Calculations on rubidium copper cadmium fluoride (Rb4CuCd3F12) (I4/mmm, No. 139) with r²SCAN yield a theoretical energy gap of 0.97 eV.

With HSE06, we obtain for IrSb2O6 (P4_2/mnm, No. 136) a theoretical energy gap of 0.00 eV.